ωB97M-V//ωB97X-D3(BJ) run on NbCl5(C2H4)(g) dissociating to NbCl5(g) and C2H4(g) (remark: not checked against measurements) finished: bond dissociation energy at 0 K = 0.26 eV
PBE0-D3(BJ)//ωB97X-D3(BJ) run on gas-phase dissociation TiH(vinyl)3 → TiH(vinyl)2 + C2H3 (remark: not checked against measurements) finished: bond dissociation energy at 0 K = 2.73 eV
CCSD(T)//ωB97X-D3(BJ) run on gas-phase dissociation SiMe3(OiPr) → SiMe3 + OiPr (remark: not checked against measurements) finished: bond dissociation energy at 0 K = 5.20 eV
B2GP-PLYP-D3(BJ)//ωB97X-D3(BJ) run on gas-phase dissociation MgCp(OSiMe3) → Mg(OSiMe3) + Cp (remark: not checked against measurements) finished: bond dissociation energy at 0 K = 3.56 eV